The (100) surface of LaZr2Ga2 (I4/mmm) (6.4 Å film) was studied in AM05, where its work function φ equals 2.74 eV.

Within PBEsol, Pd4Au4Bi (I4/mmm) is found to have a calculated band gap of 0.00 eV.

Within r²SCAN, a (010)-oriented surface of NbFeGe (Pnma) (7.6 Å thick) is found to have a mean nearest-neighbor separation of 2.454 Å, a distance between the top and bottom atomic planes of the slab of 6.383 Å and a minimum distance between any two atoms of 2.338 Å.

Within r²SCAN, the Cd_Ca defect in Ca6Ag16N (Im-3m) (1 of 12 replaced) is found to have an a of 9.763 Å, a mean dopant–nearest-neighbour distance of 2.920 Å and a relative variation of the volume per atom of -0.514 %.

Within HISS, NaLiSiH6 (P312) is found to have a calculated largest energy gap near the Fermi level of 3.966 eV and a calculated energy separation between the highest filled and lowest empty states of 3.966 eV.

Within OFR2, the V_Si^× defect (site 2 of 3) in Sr2Pt3AuSi4 (P-4m2) (40-atom host supercell) is found to have a density of electronic states g(E) within roughly 0.4 eV on either side of the Fermi level of 0.463 states/eV per atom.

A (11-20)-oriented surface of AuSn2Sb (R3m) (6.2 Å thick) was studied in HSE06 (remark: doubtful: it includes the strain energy of another functional's geometry), where its surface formation energy equals 0.38 J/m².

Within TM, FrLi2As (Pmmn) is found to have an electron band mass of 0.17 m₀.

Within HSE06, the Ge_Zn defect in ilmenite-type zinc metasilicate (R-3) (1 of 8 replaced) is found to have an a of 4.746 Å, a lattice parameter c of 14.23 Å, a ⟨dNN⟩ (dopant site, 3-fold coordination) of 1.999 Å and a relative variation of the volume per atom of 3.107 %.

Within HSE06, a (11-20)-oriented surface of CsSrBr3 (cesium strontium bromide) (R3c) (4.2 Å thick) (remark: doubtful: it includes the strain energy of another functional's geometry) is found to have a surface formation energy of 0.20 J/m².

Within LDA, a (111)-oriented surface of Cs2PoI6 (Fm-3m) (13.5 Å thick) is found to have a VBM depth below vacuum of 6.10 eV.

BeAg2GeS4 (I-4) was studied in PBEsol, where its ε(0) equals 10.2.

Within EAM (force field), PtPdCu2 (Fm-3m) is found to have a mean atomic volume of 12.9 Å3/atom.

Within LDA, a (100)-oriented surface of PdAl3 (Pnma) (10.1 Å thick) (remark: doubtful: it includes the strain energy of another functional's geometry) is found to have a surface formation energy of 1.62 J/m².

Within HISS, a (100)-oriented surface of RbK2NbO4 (I-42m) (8.9 Å thick) is found to have a calculated band gap of 4.52 eV.

Within r²SCAN, a (010)-oriented surface of ScAsTe (Pnma) (7.8 Å thick) is found to have an electron affinity (EA) of 4.30 eV.